Compound  Space group  Theory  Result
Na6MnF12  P-1  r2SCAN+U shifted to the HSE06 gap  refractive index (589 nm, 38° from c) 1.45; 589 nm refractive index along an indicatrix axis inclined at 42° to a 1.61; index of refraction at 589 nm along a principal axis tilted 36° from b 2.86
monoclinic FrNiO2  C2/m  r2SCAN+U  mean atoms-in-molecules (AIM) basin volume for Fr 42.0 Å^3; mean atoms-in-molecules (AIM) basin volume for Ni 13.0 Å^3; mean atoms-in-molecules (AIM) basin volume for O 16.2 Å^3